Simulation summary

[DFT (PBE)] O9 Sn1 Sr3 Ti2 [P4/mmm, No. 123], -2.4% uniaxial strain along [001], other dimensions held (remark: doubtful): hole mass (harmonic mean over directions) = 1.138 m_e
[DFT (PBEsol)] Al1 Ga3 In2 P6 [P3m1, No. 156]: density = 4.123 g/cm³, mean distance to the nearest neighbour = 2.398 Å, lattice constant a = 3.937 Å, lattice constant c = 19.55 Å, mean distance from the P site to its 4 nearest neighbours = 2.424 Å
[DFT-LDA] IrPtNiAl3 [P4mm]: energy of formation = -0.8 eV per atom
[PET-OMat-S (machine-learned potential)] Ga5AlP4As2 [P3m1]: lowest optical phonon at the zone centre (negative if imaginary) = 39.57 cm⁻¹